Computed values

Formula & Case & Theory & Remark & Diagonal element of the isotropic on-site force-constant matrix of Ta [eV/Å²] \\
\hline
cubic BN & Ta_{B}, in the q = +2 charge state & hybrid DFT (HSE06) & from a small supercell, whose images affect the defect strongly & 54.1 \\